DFT results

Task: estimate the HSE06 on r2SCAN+rVV10 geometries result for an m-ZrO2 (001) slab in vacuum (P21/c, 6 cation layers) (1 × (O → NH) per face per cell, cell area 27 Å²) (remark: not checked against measurements; sensitive to the arrangement of H).
Answer: absolute vacuum-level difference between the two surfaces 0.00 eV and IP − IP_bare (each from the bulk valence band edge and averaged over both faces) -0.97 eV

Q: What does r2SCAN+rVV10 give for an m-HfO2 (011) slab in vacuum (P21/c, 8 cation layers) (HCl uptake: 3 per 37 Å² per face) (remark: not checked against measurements; some molecules are loosely bound and turn easily; sensitive to the arrangement of H)?
A: The absolute vacuum-level difference between the two surfaces is 0.00 eV and the IP − IP_bare (each from the bulk valence band edge and averaged over both faces) is 2.41 eV.